am-Ga2O3, O atom (of a hydroxyl; neighbours Ga at 1.92 Å (which has 4 O), Ga at 1.93 Å (5 O); H at 0.968 Å; 0.97 Å from the defect) at interstitial H (charge +1; as a hydroxyl; nearest metals Ga at 2.5 Å, Ga at 2.6 Å, Ga at 2.9 Å, Ga at 3.0 Å and Ga at 3.3 Å) by LAK on r2SCAN geometries (remark: such values missed their lab check; a learned potential made the glass; the sign means little, as η is near 1) → ¹⁷O NMR quadrupolar coupling parameter C_Q -7.27 MHz, ηQ 0.99
amorphous In-Ga oxide (In:Ga = 3:1), O atom (bonded to 1 In and 2 Ga at 1.85 to 2.19 Å), defect-free, quenched sample 4 by r2SCAN meta-GGA (remark: such values missed their lab check; a learned potential made the glass) → ¹⁷O NMR quadrupolar coupling parameter C_Q -4.84 MHz, ηQ 0.29
low-density non-crystalline InGaZnO4 (mass density 5.53 g/cm³), O atom (bonded to 1 In and 3 Zn at 1.93 to 2.22 Å), pristine, quenched model 7 by LAK on r2SCAN geometries (remark: such values missed their lab check; a learned potential made the glass) → ¹⁷O NMR quadrupolar coupling parameter C_Q 1.52 MHz
a-In–Ga–Zn–O with cation ratio In:Ga:Zn = 1:4:1, O atom (bonded to 1 In and 2 Ga; 3.35 Å from the defect) at an O vacancy (charge +2; the missing O was bonded to 1 In and 2 Ga; nearest metals Ga at 2.4 Å, In at 2.5 Å, Ga at 2.9 Å, Ga at 2.9 Å and Ga at 3.3 Å) by HSE06 on r2SCAN geometries (remark: such values missed their lab check; a learned potential made the glass) → ¹⁷O NMR quadrupolar coupling parameter C_Q 5.50 MHz
a-In–Ga–Zn–O with cation ratio In:Ga:Zn = 2:1:1, O atom (bonded to 2 In and 1 Zn; to 2 In, 1 Ga and 1 Zn without the defect; 2.89 Å from the defect) at interstitial H (charge -1; as H on metal; nearest metals Zn at 1.6 Å, In at 2.1 Å, Ga at 2.7 Å, Zn at 2.8 Å and In at 3.2 Å) by HSE06 on r2SCAN geometries (remark: such values missed their lab check; a learned potential made the glass; usually not the lowest form at this charge) → ¹⁷O NMR quadrupolar coupling parameter C_Q 2.72 MHz
amorphous Ga-Zn oxide (Ga:Zn = 1:1), O atom (bonded to 2 Ga and 1 Zn; 2.94 Å from the defect) at an O vacancy holding one H (charge +1; as H on metal; the missing O was bonded to 3 Ga; nearest metals Ga at 1.7 Å, Ga at 2.0 Å, Ga at 2.7 Å, Zn at 3.2 Å and Zn at 3.2 Å) by HSE06 on r2SCAN geometries (remark: such values missed their lab check; a learned potential made the glass) → ¹⁷O NMR quadrupolar coupling parameter C_Q 5.61 MHz
a-In–Ga–Zn–O with cation ratio In:Ga:Zn = 2:1:3, O atom (bonded to 1 In, 1 Ga and 1 Zn; to 1 In, 1 Ga and 2 Zn without the defect; 1.76 Å from the defect) at an O vacancy (charge +2; the missing O was bonded to 2 In, 1 Ga and 1 Zn; nearest metals In at 2.2 Å, Ga at 2.3 Å, In at 2.3 Å, Zn at 2.9 Å and Zn at 3.4 Å) by r2SCAN meta-GGA (remark: such values missed their lab check; a learned potential made the glass; includes a lasting rearrangement of the glass) → ¹⁷O NMR quadrupolar coupling parameter C_Q 3.94 MHz, ηQ 0.38
a-In–Ga–Zn–O with cation ratio In:Ga:Zn = 1:3:2, O atom (bonded to 2 Ga and 2 Zn at 1.89 to 2.19 Å), pristine, quenched model 2 by r2SCAN with semicore states (remark: such values missed their lab check; a learned potential made the glass; the sign means little, as η is near 1) → ¹⁷O NMR quadrupolar coupling parameter C_Q 2.95 MHz